Simulation summary

compound	symmetry	theory	mh* (∥ c) [m_e]	hole effective mass along [100] [m_e]	effective mass of holes in the b direction [m_e]
UCuLiS3	Cmcm	DFT-r2SCAN	4.1	6.8	23